formula  space group  system  functional  result  measured
Mo3IrCuAl3  P3m1  -  DFT-PBEsol  DOS within ~0.4 eV of E_F 0.623 states/eV per atom  -
c-sodium thiophosphate (001)  -  6.9 Å thick film  DFT-PBEsol  IP 5.96 eV  -
InN (indium nitride)  F-43m, no. 216  (110) face, 10.6 Å thick film  hybrid DFT (HSE06)  electron affinity (EA) 4.75 eV  InN (P63mc): electron affinity = 5.8 eV (approximate value)
GaSe (gallium selenide)  -  iodine atom occupying a selenium lattice site (ISe) in a sheet, site fraction 1/18  DFT (r2SCAN)  unit-cell parameter a 3.815 angstrom; geometric thickness (center to center of the outermost atoms) 4.934 angstrom; average nearest-neighbor distance at the 3-coordinate dopant site 2.806 angstrom; relative change in area per atom 2.459 %  -